Within DFT (PBEsol), wurtzite-type AlN with Sc substituting 33.3% of the cations in c-axis-oriented columns (zero stress, Al32Sc16N48 supercell, homogeneous polarization switching via the layered hexagonal phase) (remark: the same calculation in r2SCAN+rVV10 missed its lab check; real films switch at far lower fields) is found to have an intrinsic coercive field from max. dE/dP along the path, forward switching of 12.2 MV/cm and an intrinsic Ec from the steepest slope of the path (backward) of 12.2 MV/cm.
Ca-substituted polar orthorhombic HfO2 with Ca on 3.12% of cation sites and 1.56% of the O sites vacant to compensate it (uniform switching through the tetragonal structure, (001) film, ε_biax = 0%, one quasirandom Hf31CaO63 cell) was studied in r²SCAN+rVV10 (remark: this method missed its lab check; real films switch at far lower fields), where its intrinsic coercive field from max. dE/dP along the path, forward switching equals 15.2 MV/cm and its intrinsic Ec from the steepest slope of the path (backward) equals 12.4 MV/cm.
Within DFT (PBEsol), polar orthorhombic (Pca21) ZrO2 (+3% biaxially strained (001) film, homogeneous polarization reversal by polar/spacer layer interchange) (remark: the same calculation in r2SCAN+rVV10 missed its lab check; real films switch at far lower fields) is found to have an intrinsic coercive field from max. dE/dP along the path, forward switching of 34.2 MV/cm and an intrinsic Ec from the steepest slope of the path (backward) of 31.1 MV/cm.
Within DFT (PBEsol), polar orthorhombic (Pca21) HfO2 with La on 12.5% of the cation sites and W on 6.25% of the cation sites (stress-free, one quasi-random Hf26La4W2O64 cell, uniform polarization reversal with the polar and spacer layers swapping roles) (remark: the same calculation in r2SCAN+rVV10 missed its lab check; another path to the same state is lower; real films switch at far lower fields) is found to have an intrinsic coercive field from max. dE/dP along the path, forward switching of 10.9 MV/cm and an intrinsic Ec from the steepest slope of the path (backward) of 7.2 MV/cm.
Mg-substituted polar orthorhombic HfO2 with Mg on 3.12% of cation sites and 1.56% of the O sites vacant to compensate it (+1% biaxially strained (001) film, disorder represented by a single Hf31MgO63 SQS, concerted polarization flip via Pbcm as the oxygens pass between cations from one side of their plane to the other) was studied in DFT (PBEsol) (remark: the same calculation in r2SCAN+rVV10 missed its lab check; real films switch at far lower fields), where its intrinsic coercive field from max. dE/dP along the path, forward switching equals 17.4 MV/cm and its intrinsic Ec from the steepest slope of the path (backward) equals 17.4 MV/cm.
orthorhombic Pca2_1 HfO2 with Gd and Ti on 6.25% and 3.12% of the cation sites and compensating V_O on 1.56% of the O sites (zero stress, single Hf29Gd2TiO63 SQS, homogeneous polarization switching via the tetragonal phase) was studied in r²SCAN+rVV10 (remark: this method missed its lab check; the tetragonal structure is distorted; real films switch at far lower fields), where its intrinsic coercive field from max. dE/dP along the path, forward switching equals 13.4 MV/cm and its intrinsic Ec from the steepest slope of the path (backward) equals 17.4 MV/cm.
wurtzite Al0.67Sc0.33N with Y on 8.33% of the cation sites ((0001) film at 0% biaxial strain, one quasi-random Al28Sc16Y4N48 cell, uniform polarization reversal through the layered hexagonal structure) was studied in r2SCAN meta-GGA (remark: the same calculation in r2SCAN+rVV10 missed its lab check; real films switch at far lower fields), where its intrinsic coercive field from max. dE/dP along the path, forward switching equals 22.3 MV/cm and its intrinsic Ec from the steepest slope of the path (backward) equals 22.6 MV/cm.
Gd,F-codoped polar orthorhombic Hf0.5Zr0.5O2 (Pca2₁) with Gd on 3.12% of cation sites and F on 1.56% of anion sites (stress-free boundary conditions, one quasirandom Zr16Hf15GdO63F simulation cell, whole-cell polarization switching that swaps polar and spacer layers) was studied in r²SCAN+rVV10 (remark: this method missed its lab check; another path to the same state is lower; real films switch at far lower fields), where its intrinsic coercive field from max. dE/dP along the path, forward switching equals 16.2 MV/cm and its intrinsic Ec from the steepest slope of the path (backward) equals 14.0 MV/cm.
La,F-codoped polar orthorhombic HfO2 (Pca2₁) with La on 12.5% of cation sites and F on 6.25% of anion sites (stress-free boundary conditions, one quasirandom Hf28La4O60F4 simulation cell, whole-cell polarization switching that swaps polar and spacer layers) was studied in r2SCAN meta-GGA (remark: the same calculation in r2SCAN+rVV10 missed its lab check; another path to the same state is lower; real films switch at far lower fields), where its intrinsic coercive field from max. dE/dP along the path, forward switching equals 11.8 MV/cm and its intrinsic Ec from the steepest slope of the path (backward) equals 9.0 MV/cm.
Within r²SCAN+rVV10, Cd-substituted polar orthorhombic Hf0.5Zr0.5O2 with Cd on 3.12% of cation sites and 1.56% of the O sites vacant to compensate it (stress-free boundary conditions, one quasirandom Zr16Hf15CdO63 simulation cell, whole-cell polarization switching that swaps polar and spacer layers) (remark: this method missed its lab check; another path to the same state is lower; real films switch at far lower fields) is found to have an intrinsic coercive field from max. dE/dP along the path, forward switching of 17.7 MV/cm and an intrinsic Ec from the steepest slope of the path (backward) of 14.5 MV/cm.
Ca-substituted polar orthorhombic Hf0.5Zr0.5O2 with Ca on 3.12% of cation sites and 1.56% of the O sites vacant to compensate it (+3% biaxially strained (111) film, disorder represented by a single Zr16Hf15CaO63 SQS, concerted polarization flip via Pbcm as the oxygens pass between cations from one side of their plane to the other) was studied in DFT-LDA (remark: the same calculation in r2SCAN+rVV10 missed its lab check; real films switch at far lower fields), where its intrinsic coercive field from max. dE/dP along the path, forward switching equals 18.9 MV/cm and its intrinsic Ec from the steepest slope of the path (backward) equals 18.2 MV/cm.
wurtzite AlN with Mg on 33.3% of the cation sites and Ta on 16.7% of the cation sites (stress-free, one quasi-random Al24Mg16Ta8N48 cell, uniform polarization reversal through the layered hexagonal structure) was studied in r²SCAN+rVV10 (remark: this method missed its lab check; real films switch at far lower fields), where its intrinsic coercive field from max. dE/dP along the path, forward switching equals 4.5 MV/cm and its intrinsic Ec from the steepest slope of the path (backward) equals 6.1 MV/cm.
Within r2SCAN meta-GGA, polar orthorhombic Hf0.5Zr0.5O2 (space group 29) with a cation-site Si fraction of 3.12% (stress-free boundary conditions, one quasirandom Zr16Hf15SiO64 simulation cell, whole-cell polarization switching that swaps polar and spacer layers) (remark: the same calculation in r2SCAN+rVV10 missed its lab check; another path to the same state is lower; real films switch at far lower fields) is found to have an intrinsic coercive field from max. dE/dP along the path, forward switching of 10.1 MV/cm and an intrinsic Ec from the steepest slope of the path (backward) of 11.4 MV/cm.
Within r2SCAN meta-GGA, polar orthorhombic (Pca21) HfO2 with Ba on 3.12% of the cation sites and compensating vacancies on 1.56% of the O sites ((001) film at 0% biaxial strain, one quasi-random Hf31BaO63 cell, uniform polarization reversal with oxygen crossing the cation planes, through Pbcm) (remark: the same calculation in r2SCAN+rVV10 missed its lab check; real films switch at far lower fields) is found to have an intrinsic coercive field from max. dE/dP along the path, forward switching of 20.6 MV/cm and an intrinsic Ec from the steepest slope of the path (backward) of 19.1 MV/cm.
Within DFT-LDA, polar orthorhombic (Pca21) HfO2 with Y on 3.12% of the cation sites and Ta on 3.12% of the cation sites (zero stress, single Hf30YTaO64 SQS, homogeneous polarization switching via the tetragonal phase) (remark: the same calculation in r2SCAN+rVV10 missed its lab check; real films switch at far lower fields) is found to have an intrinsic coercive field from max. dE/dP along the path, forward switching of 18.0 MV/cm and an intrinsic Ec from the steepest slope of the path (backward) of 18.1 MV/cm.
wurtzite AlN alloyed with Ga at 8.33% of the cation sites (0 GPa, one Al44Ga4N48 quasirandom supercell, spatially uniform +P to −P switching through P6_3/mmc) was studied in DFT (PBEsol) (remark: the same calculation in r2SCAN+rVV10 missed its lab check; real films switch at far lower fields), where its intrinsic coercive field from max. dE/dP along the path, forward switching equals 30.3 MV/cm and its intrinsic Ec from the steepest slope of the path (backward) equals 30.3 MV/cm.
polar orthorhombic (Pca21) Hf0.5Zr0.5O2 with Sc on 12.5% of the cation sites and Ta on 12.5% of the cation sites (stress-free, one quasi-random Hf12Zr12Sc4Ta4O64 cell, uniform polarization reversal with oxygen crossing the cation planes, through Pbcm) was studied in r²SCAN+rVV10 (remark: this method missed its lab check; real films switch at far lower fields), where its intrinsic coercive field from max. dE/dP along the path, forward switching equals 17.0 MV/cm and its intrinsic Ec from the steepest slope of the path (backward) equals 16.2 MV/cm.
polar orthorhombic Hf0.5Zr0.5O2 (space group 29) with a cation-site Ti fraction of 6.25% (-2% biaxially strained (001) film, disorder represented by a single Hf15Zr15Ti2O64 SQS, concerted polarization flip via Pbcm as the oxygens pass between cations from one side of their plane to the other) was studied in r2SCAN meta-GGA (remark: the same calculation in r2SCAN+rVV10 missed its lab check; real films switch at far lower fields), where its intrinsic coercive field from max. dE/dP along the path, forward switching equals 16.3 MV/cm and its intrinsic Ec from the steepest slope of the path (backward) equals 16.2 MV/cm.
wurtzite GaN with Er on 25% of the cation sites (stress-free, one quasi-random Ga36Er12N48 cell, uniform polarization reversal through the layered hexagonal structure) was studied in DFT (PBEsol) (remark: the same calculation in r2SCAN+rVV10 missed its lab check; real films switch at far lower fields), where its intrinsic coercive field from max. dE/dP along the path, forward switching equals 26.2 MV/cm and its intrinsic Ec from the steepest slope of the path (backward) equals 24.9 MV/cm.
polar orthorhombic HfO2 (space group 29) with a cation-site Ti fraction of 6.25% ((111) film with εxx = εyy = +2% in the film plane, one Hf30Ti2O64 SQS supercell, homogeneous reversal, former spacer layers carrying the polarization afterwards and former polar layers acting as spacers) was studied in DFT (PBEsol) (remark: the same calculation in r2SCAN+rVV10 missed its lab check; real films switch at far lower fields), where its intrinsic coercive field from max. dE/dP along the path, forward switching equals 10.7 MV/cm and its intrinsic Ec from the steepest slope of the path (backward) equals 10.8 MV/cm.
polar orthorhombic (Pca21) HfO2 with In on 6.25% of the cation sites and Nb on 6.25% of the cation sites (zero stress, single Hf28In2Nb2O64 SQS, homogeneous polarization switching via the tetragonal phase) was studied in DFT (PBEsol) (remark: the same calculation in r2SCAN+rVV10 missed its lab check; the tetragonal structure is distorted; real films switch at far lower fields), where its intrinsic coercive field from max. dE/dP along the path, forward switching equals 17.2 MV/cm and its intrinsic Ec from the steepest slope of the path (backward) equals 17.9 MV/cm.
Within DFT (PBEsol), Fe-substituted polar orthorhombic Hf0.5Zr0.5O2 with Fe on 18.8% of cation sites and 4.69% of the O sites vacant to compensate it (zero stress, single Hf13Zr13Fe6O61 SQS, homogeneous polarization switching via the tetragonal phase) (remark: the same calculation in r2SCAN+rVV10 missed its lab check; an electronic state is unsure; the tetragonal structure is no minimum here, so the path may pass by others; real films switch at far lower fields) is found to have an intrinsic coercive field from max. dE/dP along the path, forward switching of 10.6 MV/cm and an intrinsic Ec from the steepest slope of the path (backward) of 8.4 MV/cm.
wurtzite Ga0.75Sc0.25N alloyed with Al at 50% of the cation sites (0 GPa, one Al24Sc12Ga12N48 quasirandom supercell, spatially uniform +P to −P switching through P6_3/mmc) was studied in DFT-LDA (remark: the same calculation in r2SCAN+rVV10 missed its lab check; real films switch at far lower fields), where its intrinsic coercive field from max. dE/dP along the path, forward switching equals 17.7 MV/cm and its intrinsic Ec from the steepest slope of the path (backward) equals 17.3 MV/cm.
In-substituted polar orthorhombic HfO2 with In on 6.25% of cation sites and 1.56% of the O sites vacant to compensate it (stress-free boundary conditions, one quasirandom Hf30In2O63 simulation cell, whole-cell polarization switching that swaps polar and spacer layers) was studied in r2SCAN meta-GGA (remark: the same calculation in r2SCAN+rVV10 missed its lab check; another path to the same state is lower; real films switch at far lower fields), where its intrinsic coercive field from max. dE/dP along the path, forward switching equals 15.5 MV/cm and its intrinsic Ec from the steepest slope of the path (backward) equals 14.2 MV/cm.